Relaxed structures from a DFT study of Ru on Zr's site at the prismatic ⟨a⟩ edge dislocation in Zr (P63/mmc)

They can include metastable forms and reference structures, such as a clean host or a free molecule. Learned potentials proposed many of the starting structures, and made any amorphous part.

The defect in the dipole's cell (RuZr647), relaxed in PBEsol with the first 416 atoms held:
648
Lattice="42.8226 0 0 1.4974 33.2304 0 0 0 10.2462" pbc="T T T"
Zr 25.672 1.623 0.001
Zr 22.397 1.718 0.001
Zr 38.797 1.658 0.001
Zr 19.105 1.843 0.001
Zr 42.098 1.768 0.001
Zr 2.595 1.905 0.001
Zr 5.899 1.98 0.001
Zr 9.207 1.999 0
Zr 12.515 1.992 0
Zr 15.815 1.95 0.001
Zr 27.325 4.314 0.002
Zr 30.59 4.271 0.002
Zr 33.858 4.281 0.002
Zr 37.131 4.336 0.002
Zr 24.057 4.397 0.002
Zr 40.414 4.427 0.001
Zr 20.778 4.509 0.001
Zr 0.894 4.551 0.001
Zr 17.471 4.646 0.001
Zr 4.231 4.682 0.001
Zr 7.544 4.727 0
Zr 10.853 4.735 0
Zr 14.162 4.714 0.001
Zr 28.981 7.032 0.002
Zr 32.212 7.011 0.002
Zr 35.45 7.041 0.002
Zr 25.745 7.098 0.002
Zr 38.702 7.116 0.001
Zr 22.488 7.199 0.002
Zr 41.988 7.227 0.001
Zr 19.185 7.325 0.002
Zr 2.51 7.369 0
Zr 5.886 7.537 -0.001
Zr 15.815 7.493 0.002
Zr 9.193 7.571 0
Zr 12.492 7.559 0
Zr 27.467 9.833 0.002
Zr 30.615 9.784 0.002
Zr 33.768 9.786 0.002
Zr 36.917 9.84 0.002
Zr 24.33 9.92 0.002
Zr 40.05 9.937 0.001
Zr 21.213 10.041 0.002
Zr 43.151 10.082 0
Zr 18.153 10.219 0.001
Zr 3.355 10.304 0
Zr 6.324 10.525 0
Zr 15.158 10.459 0
Zr 9.267 10.57 -0.001
Zr 12.204 10.558 0.001
Zr 22.896 12.801 0.002
Zr 41.447 12.831 0.001
Zr 1.659 13.036 0
Zr 19.847 12.976 0.001
Zr 4.687 13.236 0
Zr 16.818 13.181 0.001
Zr 7.727 13.33 0
Zr 10.751 13.344 0
Zr 13.777 13.309 0.001
Zr 21.46 15.733 0.001
Zr 18.414 15.911 0.001
Zr 3.085 15.954 0
Zr 15.351 16.044 0
Zr 6.154 16.076 0
Zr 9.221 16.135 0
Zr 12.281 16.124 0
Zr 19.999 18.65 0.001
Zr 4.565 18.797 0
Zr 16.923 18.771 0
Zr 7.654 18.88 0
Zr 10.747 18.906 0
Zr 13.839 18.861 0
Zr 18.519 21.497 0
Zr 6.061 21.604 0
Zr 12.302 21.647 0
Zr 15.416 21.59 0
Zr 9.18 21.653 0
Zr 20.145 24.205 0
Zr 4.434 24.31 0.001
Zr 17.028 24.303 0
Zr 7.579 24.374 0
Zr 10.735 24.395 0
Zr 13.888 24.37 0
Zr 2.624 26.989 0.001
Zr 18.805 26.991 0
Zr 5.873 27.066 0.001
Zr 9.109 27.109 0
Zr 12.341 27.111 0
Zr 15.57 27.069 0
Zr 20.538 29.638 0
Zr 4.163 29.723 0.001
Zr 17.263 29.738 0
Zr 7.441 29.791 0
Zr 10.717 29.817 0
Zr 13.992 29.8 0
Zr 41.984 32.232 0.001
Zr 22.217 32.285 0.001
Zr 2.478 32.367 0.001
Zr 18.929 32.405 0.001
Zr 5.774 32.464 0.001
Zr 9.064 32.509 0
Zr 12.359 32.514 0
Zr 15.648 32.483 0.001
Zr 24.01 0.812 2.562
Zr 20.722 0.927 2.562
Zr 40.465 0.885 2.563
Zr 0.959 1.019 2.562
Zr 17.437 1.04 2.562
Zr 4.252 1.104 2.562
Zr 7.548 1.144 2.562
Zr 10.858 1.146 2.562
Zr 14.158 1.115 2.562
Zr 28.945 3.427 2.563
Zr 32.221 3.416 2.563
Zr 35.497 3.45 2.563
Zr 25.674 3.481 2.563
Zr 38.778 3.525 2.563
Zr 22.4 3.577 2.563
Zr 42.074 3.641 2.563
Zr 19.111 3.702 2.562
Zr 2.565 3.772 2.562
Zr 5.868 3.815 2.562
Zr 9.192 3.811 2.562
Zr 12.52 3.81 2.562
Zr 15.829 3.793 2.562
Zr 30.59 6.118 2.563
Zr 33.822 6.127 2.563
Zr 24.126 6.227 2.563
Zr 27.36 6.154 2.563
Zr 37.06 6.177 2.563
Zr 20.871 6.325 2.563
Zr 40.314 6.259 2.563
Zr 0.78 6.364 2.562
Zr 4.149 6.444 2.561
Zr 7.514 6.436 2.561
Zr 10.855 6.436 2.562
Zr 14.204 6.439 2.563
Zr 17.565 6.43 2.563
Zr 32.183 8.837 2.564
Zr 25.886 8.916 2.563
Zr 29.029 8.854 2.564
Zr 35.339 8.866 2.564
Zr 38.481 8.937 2.563
Zr 22.765 9.011 2.563
Zr 41.598 9.038 2.562
Zr 19.672 9.122 2.563
Zr 1.852 9.156 2.561
Zr 7.788 9.242 2.561
Zr 10.742 9.245 2.56
Zr 13.693 9.245 2.559
Zr 4.849 9.253 2.56
Zr 16.643 9.253 2.563
Zr 24.39 11.719 2.563
Zr 39.957 11.738 2.563
Zr 21.299 11.835 2.563
Zr 43.042 11.869 2.562
Zr 3.256 12.031 2.561
Zr 18.245 11.991 2.562
Zr 6.252 12.135 2.561
Zr 9.245 12.12 2.561
Zr 12.247 12.128 2.562
Zr 15.234 12.129 2.562
Zr 22.905 14.56 2.562
Zr 19.847 14.716 2.562
Zr 1.649 14.751 2.562
Zr 4.686 14.91 2.562
Zr 16.806 14.877 2.562
Zr 7.721 14.977 2.562
Zr 10.741 14.984 2.562
Zr 13.764 14.97 2.562
Zr 21.44 17.472 2.562
Zr 18.396 17.64 2.562
Zr 3.083 17.668 2.562
Zr 6.146 17.778 2.561
Zr 9.209 17.829 2.561
Zr 12.265 17.821 2.561
Zr 15.333 17.754 2.562
Zr 20.008 20.408 2.561
Zr 16.929 20.532 2.562
Zr 4.534 20.555 2.562
Zr 7.631 20.631 2.562
Zr 13.832 20.615 2.561
Zr 10.731 20.654 2.562
Zr 18.584 23.295 2.561
Zr 6 23.404 2.562
Zr 12.303 23.443 2.561
Zr 15.45 23.387 2.561
Zr 9.15 23.45 2.561
Zr 20.449 26.014 2.561
Zr 4.234 26.131 2.562
Zr 17.187 26.119 2.561
Zr 7.483 26.199 2.562
Zr 10.718 26.221 2.562
Zr 13.95 26.192 2.561
Zr 2.528 28.824 2.562
Zr 18.88 28.819 2.561
Zr 5.808 28.908 2.562
Zr 15.611 28.906 2.561
Zr 9.079 28.956 2.562
Zr 12.346 28.957 2.561
Zr 23.836 31.37 2.562
Zr 20.542 31.496 2.562
Zr 43.67 31.486 2.562
Zr 4.143 31.59 2.562
Zr 17.265 31.596 2.562
Zr 7.425 31.656 2.562
Zr 10.708 31.683 2.562
Zr 13.991 31.662 2.562
Zr 25.672 1.623 5.125
Zr 22.397 1.718 5.124
Zr 38.797 1.658 5.125
Zr 19.105 1.843 5.124
Zr 42.098 1.768 5.124
Zr 2.595 1.905 5.124
Zr 5.899 1.98 5.124
Zr 9.207 1.999 5.123
Zr 12.515 1.992 5.123
Zr 15.815 1.95 5.124
Zr 27.325 4.314 5.125
Zr 30.59 4.271 5.125
Zr 33.857 4.28 5.125
Zr 37.131 4.336 5.125
Zr 24.057 4.397 5.125
Zr 40.414 4.427 5.124
Zr 20.778 4.509 5.124
Zr 0.894 4.551 5.124
Zr 17.471 4.646 5.124
Zr 4.231 4.682 5.124
Zr 7.544 4.728 5.123
Zr 10.853 4.735 5.123
Zr 14.162 4.714 5.124
Zr 28.981 7.032 5.125
Zr 32.212 7.011 5.125
Zr 35.45 7.041 5.125
Zr 25.745 7.098 5.125
Zr 38.702 7.116 5.125
Zr 22.489 7.199 5.125
Zr 41.988 7.227 5.124
Zr 19.185 7.325 5.125
Zr 2.51 7.369 5.123
Zr 5.886 7.537 5.122
Zr 15.815 7.493 5.125
Zr 9.193 7.571 5.123
Zr 12.492 7.559 5.123
Zr 27.467 9.833 5.125
Zr 30.615 9.784 5.125
Zr 33.768 9.786 5.125
Zr 36.917 9.84 5.125
Zr 24.33 9.92 5.125
Zr 40.05 9.937 5.124
Zr 21.213 10.041 5.125
Zr 43.151 10.082 5.123
Zr 18.153 10.219 5.124
Zr 3.355 10.304 5.123
Zr 6.324 10.525 5.123
Zr 15.158 10.459 5.123
Zr 9.267 10.57 5.123
Zr 12.204 10.558 5.124
Zr 22.896 12.801 5.125
Zr 41.447 12.831 5.124
Zr 1.659 13.036 5.123
Zr 19.847 12.975 5.125
Zr 4.687 13.236 5.123
Zr 16.818 13.181 5.124
Zr 7.727 13.33 5.123
Zr 10.75 13.344 5.123
Zr 13.776 13.309 5.124
Zr 21.46 15.733 5.124
Zr 18.414 15.911 5.124
Zr 3.085 15.954 5.123
Zr 15.351 16.044 5.124
Zr 6.154 16.076 5.123
Zr 9.221 16.135 5.123
Zr 12.281 16.124 5.123
Zr 19.999 18.65 5.124
Zr 4.565 18.797 5.123
Zr 16.923 18.771 5.124
Zr 7.654 18.88 5.123
Zr 10.747 18.906 5.123
Zr 13.839 18.861 5.123
Zr 18.519 21.497 5.123
Zr 6.061 21.604 5.123
Zr 12.302 21.647 5.123
Zr 15.416 21.59 5.123
Zr 9.18 21.653 5.123
Zr 20.145 24.205 5.123
Zr 4.434 24.31 5.124
Zr 17.028 24.303 5.123
Zr 7.579 24.374 5.123
Zr 10.735 24.395 5.123
Zr 13.888 24.37 5.123
Zr 2.624 26.989 5.124
Zr 18.805 26.991 5.123
Zr 5.873 27.066 5.124
Zr 9.109 27.109 5.123
Zr 12.341 27.111 5.123
Zr 15.57 27.069 5.123
Zr 20.538 29.638 5.123
Zr 4.163 29.723 5.124
Zr 17.263 29.738 5.123
Zr 7.441 29.791 5.123
Zr 10.717 29.817 5.123
Zr 13.992 29.8 5.123
Zr 41.984 32.232 5.124
Zr 22.217 32.285 5.124
Zr 2.478 32.367 5.124
Zr 18.929 32.405 5.124
Zr 5.774 32.464 5.124
Zr 9.064 32.509 5.124
Zr 12.359 32.514 5.123
Zr 15.648 32.483 5.124
Zr 24.01 0.812 7.685
Zr 20.722 0.927 7.685
Zr 40.465 0.885 7.686
Zr 0.959 1.019 7.685
Zr 17.437 1.04 7.685
Zr 4.252 1.104 7.685
Zr 7.547 1.144 7.685
Zr 10.857 1.146 7.685
Zr 14.158 1.115 7.685
Zr 28.945 3.427 7.686
Zr 32.221 3.416 7.686
Zr 35.497 3.45 7.686
Zr 25.674 3.481 7.686
Zr 38.778 3.526 7.686
Zr 22.4 3.577 7.686
Zr 42.074 3.641 7.686
Zr 19.111 3.702 7.685
Zr 2.565 3.772 7.686
Zr 5.868 3.815 7.685
Zr 9.192 3.811 7.685
Zr 12.52 3.81 7.685
Zr 15.829 3.793 7.685
Zr 30.59 6.118 7.686
Zr 33.822 6.127 7.686
Zr 24.126 6.227 7.686
Zr 27.36 6.154 7.686
Zr 37.06 6.177 7.686
Zr 20.871 6.325 7.686
Zr 40.314 6.259 7.686
Zr 0.78 6.364 7.685
Zr 4.149 6.444 7.684
Zr 7.513 6.436 7.684
Zr 10.855 6.436 7.685
Zr 14.203 6.439 7.686
Zr 17.565 6.43 7.686
Zr 32.183 8.837 7.687
Zr 25.886 8.916 7.686
Zr 29.029 8.854 7.687
Zr 35.339 8.866 7.687
Zr 38.481 8.937 7.686
Zr 22.765 9.011 7.686
Zr 41.598 9.038 7.685
Zr 19.672 9.122 7.686
Zr 1.852 9.156 7.684
Zr 7.788 9.242 7.684
Zr 10.742 9.245 7.683
Zr 13.693 9.245 7.682
Zr 4.849 9.253 7.683
Zr 16.643 9.253 7.686
Zr 24.39 11.719 7.686
Zr 39.957 11.738 7.686
Zr 21.299 11.835 7.686
Zr 43.042 11.869 7.685
Zr 3.256 12.031 7.684
Zr 18.245 11.991 7.685
Zr 6.252 12.135 7.684
Zr 9.245 12.12 7.684
Zr 12.247 12.129 7.685
Zr 15.234 12.129 7.685
Zr 22.905 14.56 7.686
Zr 19.847 14.716 7.685
Zr 1.649 14.751 7.685
Zr 4.686 14.91 7.685
Zr 16.806 14.877 7.685
Zr 7.721 14.977 7.685
Zr 10.741 14.984 7.685
Zr 13.764 14.969 7.685
Zr 21.44 17.472 7.685
Zr 18.396 17.64 7.685
Zr 3.083 17.668 7.685
Zr 6.146 17.778 7.684
Zr 9.209 17.829 7.684
Zr 12.265 17.821 7.684
Zr 15.333 17.754 7.685
Zr 20.008 20.408 7.684
Zr 16.929 20.532 7.684
Zr 4.534 20.555 7.685
Zr 7.631 20.631 7.685
Zr 13.832 20.615 7.684
Zr 10.731 20.654 7.685
Zr 18.584 23.295 7.684
Zr 6 23.404 7.685
Zr 12.303 23.443 7.684
Zr 15.45 23.387 7.684
Zr 9.15 23.45 7.684
Zr 20.449 26.014 7.684
Zr 4.234 26.131 7.685
Zr 17.187 26.119 7.684
Zr 7.483 26.199 7.685
Zr 10.719 26.221 7.684
Zr 13.95 26.192 7.684
Zr 2.528 28.824 7.685
Zr 18.88 28.819 7.685
Zr 5.808 28.908 7.685
Zr 15.611 28.906 7.684
Zr 9.079 28.956 7.684
Zr 12.346 28.957 7.685
Zr 23.836 31.37 7.685
Zr 20.542 31.496 7.685
Zr 43.67 31.486 7.686
Zr 4.143 31.59 7.685
Zr 17.265 31.596 7.685
Zr 7.425 31.656 7.685
Zr 10.708 31.683 7.685
Zr 13.991 31.662 7.685
Zr 28.95 1.559 0.002
Zr 35.515 1.583 0.002
Zr 29.079 12.617 0
Zr 32.173 12.57 0.003
Zr 35.276 12.605 0.004
Zr 25.98 12.691 0
Zr 38.376 12.689 0.004
Zr 30.651 15.42 0
Zr 33.689 15.392 0.004
Zr 36.763 15.45 0.006
Zr 24.508 15.575 0
Zr 39.821 15.584 0.009
Zr 42.861 15.775 0.006
Zr 35.177 18.201 0.012
Zr 29.158 18.263 -0.001
Zr 32.197 18.277 0.008
Zr 38.215 18.324 0.037
Zr 41.254 18.515 0.005
Zr 1.489 18.68 -0.001
Zr 42.689 21.394 0.006
Zr 2.957 21.516 0.004
Zr 29.216 24.009 0.018
Zr 40.98 24.1 0.027
Zr 1.281 24.214 0.003
Zr 32.083 26.773 0.026
Zr 35.411 26.768 0.024
Zr 42.161 26.877 0.015
Zr 30.429 29.405 0.01
Zr 37.079 29.389 0.009
Zr 40.377 29.465 0
Zr 43.694 29.612 0.002
Zr 28.785 32.1 0.001
Zr 35.399 32.085 0.001
Zr 38.684 32.129 0.001
Zr 25.497 32.183 0
Zr 36.645 21.055 0.056
Zr 37.943 23.929 0.091
Zr 33.696 21.283 0.296
Zr 29.149 19.948 2.547
Zr 30.772 22.714 2.454
Zr 27.762 22.758 2.55
Zr 33.734 25.473 2.549
Zr 27.294 0.739 2.562
Zr 30.59 0.714 2.561
Zr 33.876 0.722 2.563
Zr 37.163 0.774 2.562
Zr 27.494 11.636 2.562
Zr 30.606 11.58 2.563
Zr 33.732 11.584 2.565
Zr 36.849 11.643 2.565
Zr 32.16 14.318 2.566
Zr 29.072 14.378 2.56
Zr 35.254 14.361 2.57
Zr 25.988 14.456 2.56
Zr 38.344 14.451 2.568
Zr 41.421 14.585 2.564
Zr 30.643 17.123 2.561
Zr 33.673 17.081 2.573
Zr 27.568 17.195 2.555
Zr 36.756 17.158 2.573
Zr 24.497 17.308 2.559
Zr 39.827 17.325 2.569
Zr 42.863 17.515 2.564
Zr 35.194 19.833 2.585
Zr 32.14 19.927 2.571
Zr 26.105 20.041 2.552
Zr 38.198 20.084 2.58
Zr 23.065 20.231 2.559
Zr 41.206 20.266 2.569
Zr 1.441 20.437 2.565
Zr 35.982 22.74 2.605
Zr 39.366 22.946 2.572
Zr 24.756 22.988 2.558
Zr 21.701 23.169 2.559
Zr 42.505 23.181 2.568
Zr 2.834 23.317 2.563
Zr 27.121 25.722 2.554
Zr 30.386 25.738 2.571
Zr 37.076 25.749 2.565
Zr 23.751 25.888 2.556
Zr 40.413 25.887 2.567
Zr 43.775 26.023 2.564
Zr 28.761 28.534 2.554
Zr 32.126 28.48 2.567
Zr 35.362 28.488 2.562
Zr 25.465 28.571 2.557
Zr 38.72 28.554 2.564
Zr 22.161 28.706 2.56
Zr 42.052 28.712 2.564
Zr 30.439 31.238 2.563
Zr 33.739 31.22 2.562
Zr 37.034 31.245 2.563
Zr 27.119 31.28 2.56
Zr 40.344 31.342 2.562
Ru 33.32 22.673 2.72
Zr 32.216 23.928 4.946
Zr 32.234 1.546 5.127
Zr 28.95 1.558 5.123
Zr 35.515 1.582 5.124
Zr 29.079 12.617 5.123
Zr 32.174 12.571 5.126
Zr 35.277 12.605 5.129
Zr 25.981 12.691 5.124
Zr 38.376 12.687 5.127
Zr 30.653 15.42 5.127
Zr 33.69 15.39 5.135
Zr 36.768 15.447 5.135
Zr 27.58 15.479 5.119
Zr 24.508 15.575 5.121
Zr 39.827 15.579 5.128
Zr 42.864 15.773 5.123
Zr 35.195 18.196 5.144
Zr 26.108 18.341 5.117
Zr 29.165 18.272 5.108
Zr 32.197 18.281 5.124
Zr 38.237 18.31 5.121
Zr 23.058 18.492 5.123
Zr 41.263 18.508 5.131
Zr 1.492 18.68 5.13
Zr 36.69 21.014 5.131
Zr 27.702 21.09 5.121
Zr 30.715 21.144 5.072
Zr 24.669 21.219 5.12
Zr 33.775 21.172 5.059
Zr 21.612 21.375 5.12
Zr 42.693 21.392 5.13
Zr 2.957 21.516 5.123
Zr 37.939 23.929 5.052
Zr 26.275 23.957 5.106
Zr 29.242 24.007 5.095
Zr 23.243 24.092 5.119
Zr 40.983 24.099 5.11
Zr 1.283 24.215 5.127
Zr 38.812 26.749 5.141
Zr 25.361 26.786 5.115
Zr 28.711 26.804 5.118
Zr 32.094 26.759 5.118
Zr 35.417 26.756 5.093
Zr 22.06 26.891 5.121
Zr 42.163 26.877 5.114
Zr 27.1 29.437 5.118
Zr 30.435 29.399 5.111
Zr 33.754 29.404 5.137
Zr 37.079 29.388 5.117
Zr 23.824 29.513 5.123
Zr 40.377 29.465 5.128
Zr 43.694 29.612 5.123
Zr 28.786 32.097 5.123
Zr 32.091 32.076 5.124
Zr 35.398 32.081 5.125
Zr 38.684 32.128 5.123
Zr 25.498 32.182 5.122
Zr 39.653 21.22 5.162
Zr 35.099 23.988 5.342
Zr 30.69 22.698 7.633
Zr 27.293 0.738 7.685
Zr 30.582 0.713 7.685
Zr 33.884 0.721 7.685
Zr 37.166 0.775 7.686
Zr 27.494 11.636 7.686
Zr 30.606 11.578 7.686
Zr 33.732 11.582 7.688
Zr 36.85 11.642 7.688
Zr 32.156 14.316 7.69
Zr 29.07 14.375 7.684
Zr 35.258 14.364 7.692
Zr 38.349 14.449 7.691
Zr 25.987 14.458 7.682
Zr 41.424 14.579 7.689
Zr 30.636 17.123 7.682
Zr 33.676 17.103 7.697
Zr 27.574 17.194 7.676
Zr 36.763 17.169 7.697
Zr 24.499 17.307 7.681
Zr 39.821 17.3 7.697
Zr 42.863 17.499 7.69
Zr 29.177 19.929 7.656
Zr 32.208 19.924 7.686
Zr 35.157 19.878 7.728
Zr 26.106 20.042 7.674
Zr 38.208 19.992 7.714
Zr 23.067 20.234 7.682
Zr 41.24 20.255 7.694
Zr 1.454 20.447 7.689
Zr 36.582 22.637 7.7
Zr 27.764 22.772 7.662
Zr 24.768 22.992 7.679
Zr 39.469 23.049 7.69
Zr 21.703 23.167 7.682
Zr 42.523 23.195 7.69
Zr 2.844 23.316 7.687
Zr 37.035 25.645 7.688
Zr 27.116 25.722 7.673
Zr 30.421 25.697 7.69
Zr 33.71 25.71 7.692
Zr 23.747 25.891 7.678
Zr 40.508 25.909 7.687
Zr 43.792 26.036 7.687
Zr 28.768 28.531 7.677
Zr 32.072 28.49 7.689
Zr 35.424 28.492 7.682
Zr 38.72 28.549 7.687
Zr 25.47 28.566 7.68
Zr 22.16 28.706 7.683
Zr 42.062 28.707 7.687
Zr 30.427 31.229 7.684
Zr 33.743 31.234 7.685
Zr 37.046 31.241 7.685
Zr 27.117 31.278 7.682
Zr 40.349 31.344 7.685
Zr 33.608 22.653 7.764
Zr 35.106 24.004 10.109
Zr 32.235 1.547 10.245
Zr 27.578 15.477 10.242
Zr 26.105 18.341 10.239
Zr 23.057 18.491 10.244
Zr 27.697 21.093 10.222
Zr 30.691 21.088 10.194
Zr 24.668 21.22 10.242
Zr 39.643 21.229 10.232
Zr 21.611 21.375 10.245
Zr 26.27 23.958 10.239
Zr 32.145 23.999 10.196
Zr 23.243 24.092 10.24
Zr 38.814 26.748 10.238
Zr 25.363 26.786 10.24
Zr 28.709 26.806 10.229
Zr 22.06 26.891 10.245
Zr 27.099 29.439 10.241
Zr 33.761 29.41 10.233
Zr 23.823 29.513 10.244
Zr 32.089 32.077 10.245
